[rev-vdW-DF2] SiH3* on Si-terminated C54-TiSi2(111) precovered by Ti* at 17.6 nm⁻², 1.36 nm² cell (remark: the program warned about an electronic state; an adsorbed state may be short-lived): nearest-neighbour Si_ads–Ti_surf distance = 2.46 Å, nearest-neighbour H_ads–Ti_surf distance = 2.00 Å, maximum Si–H bond distance in the adsorbate = 1.65 Å